First-principles data

We ran PBEsol on MgTaNbO6 (P42nm) (+1.5% biaxial strain in the (001) plane) and found that its (001) out-of-plane strain is -0.877 %.
When α-SnO (+1.6% biaxial strain in the (001) plane) is calculated with PBE+D3(BJ), the (001) out-of-plane strain is -1.110 %.
We ran LDA on ordered K0.5Na1.5Ga3 (No. 107) (+3% biaxial strain in the (001) plane) and found that its (001) out-of-plane strain is -1.007 %.
We ran PBE on chalcopyrite CuInS2 (-1% biaxial strain in the (001) plane) and found that its (001) out-of-plane strain is 1.289 %.
When MoGeSi (No. 107) (+0.75% biaxial strain in the (001) plane) is calculated with PBEsol, the (001) out-of-plane strain is -0.308 %.
We ran r²SCAN on La3Ni2B2N3 (No. 139) (-1.2% biaxial strain in the (001) plane) and found that its (001) out-of-plane strain is 1.148 %.
We ran PBEsol on tetragonal HfO2 (-1% biaxial strain in the (001) plane) and found that its (001) out-of-plane strain is 0.449 %.
When Ni4MnCu3 (I4/mmm) (+1% biaxial strain in the (001) plane) is calculated with PBE, the (001) out-of-plane strain is -1.448 %.